| Crystal | Space group | System | Method | Strain normal to the (0001) plane [%] |
|---|---|---|---|---|
| InGaNAs | R3m | +1.2% biaxial strain in the (0001) plane | PBE | -0.960 |
| Sc3In2N5 | R-3m | -3% biaxial strain in the (0001) plane | PBEsol | 1.673 |
| CoNi4Cu5 | P-6m2 | +1.5% biaxial strain in the (0001) plane | PBEsol | -0.949 |
| CoNb3S6 | P6322 | -3% biaxial strain in the (0001) plane | PBEsol | 1.831 |
| PbCd2SSe2 | P-3m1 | +3.6% biaxial strain in the (0001) plane | PBE | -3.405 |
| C14 YOs2 | P63/mmc | -3% biaxial strain in the (0001) plane | r2SCAN | 3.026 |
| CuPt-ordered In2PAs | R3m | -1.5% biaxial strain in the (0001) plane | PBE | 0.859 |
| MgZnO2 | R3m | -4.5% biaxial strain in the (0001) plane | PBE | 3.166 |
| AgAu3O2 | R-3m | +0.75% biaxial strain in the (0001) plane | PBEsol | -1.157 |
| Zr2AgC | P63/mmc | -0.5% biaxial strain in the (0001) plane | PBEsol | 0.365 |
| Co3Pd2Ni2 | R3m | -1.6% biaxial strain in the (0001) plane | PBE | 1.093 |
| HfZr2N3 | P-3m1 | +1% biaxial strain in the (0001) plane | PBE | -0.878 |
| Li2TaNbO6 | R-3 | +1.2% biaxial strain in the (0001) plane | PBEsol | -0.854 |
| 15R-silicon carbide | R3m | -1.2% biaxial strain in the (0001) plane | PBEsol | 0.259 |
| Sn2S3O12 | R-3 | -2% biaxial strain in the (0001) plane | rev-vdW-DF2 | 6.731 |
| SnSiGe2 | P3m1 | -1.5% biaxial strain in the (0001) plane | PBEsol | 0.768 |
| PbMnI4 | R-3m | +1% biaxial strain in the (0001) plane | PBE+D3(BJ) | -0.721 |
| CdZnSn2O6 | R3 | +0.5% biaxial strain in the (0001) plane | PBE | -0.440 |
| AgAlO2 (silver aluminum oxide) | P63/mmc | +3% biaxial strain in the (0001) plane | PBEsol | -0.892 |
| CoPt2Ni | P3m1 | +3% biaxial strain in the (0001) plane | PBEsol | -2.686 |
| Al7As4Sb3 | R3m | -1.5% biaxial strain in the (0001) plane | PBE | 0.764 |
| TaMoS4 | P-6m2 | +2% biaxial strain in the (0001) plane | PBE+D3(BJ) | -0.449 |
| MnS (manganese(II) sulfide) | R-3m | -0.8% biaxial strain in the (0001) plane | PBEsol | 0.735 |
| TiTa2V5C4 | P3m1 | -1.5% biaxial strain in the (0001) plane | PBEsol | 0.786 |
| ZrWS4 | P-6m2 | -2% biaxial strain in the (0001) plane | PBE+D3(BJ) | 0.603 |
| YScB2O6 | R-3 | +2% biaxial strain in the (0001) plane | PBE | -2.236 |
| ZrMo2O8 (zirconium molybdate) | P-3m1 | -0.75% biaxial strain in the (0001) plane | PBE+D3(BJ) | 2.144 |
| MgGeN2 (magnesium germanium nitride) | P3m1 | +2% biaxial strain in the (0001) plane | PBEsol | -0.980 |
| WMoS4 | P-6m2 | +1% biaxial strain in the (0001) plane | PBE+D3(BJ) | -0.321 |
| TiMoN2 | P63/mmc | -3% biaxial strain in the (0001) plane | PBE | 1.248 |
| Al2PAs | R3m | -1% biaxial strain in the (0001) plane | PBE | 0.495 |
| Hf8C5 | R-3m | -1% biaxial strain in the (0001) plane | r2SCAN | 0.543 |